{"compound": "thermal ALD of Rh on Rh(111) using Rh(acac)3 and H2O2", "system": "doses: 10 Pa for 2 s then 100 Pa for 10 s, with 5 s purges, acac: acetylacetonate", "method": "a mean-field microkinetic model on RPBE//rev-vdW-DF2 (worse than guessing on published processes)", "remark": "this model missed its lab check; the model has no sink for the precursor's carbon, so any that stays limits growth; no growth of Rh, with solid RhO2 favoured; that may be false, as this functional puts deposition too far uphill", "net Rh atom uptake per ALD cycle at 200 °C [atoms/nm²]": 0.00, "net Rh atom uptake per ALD cycle at 300 °C [atoms/nm²]": 0.00}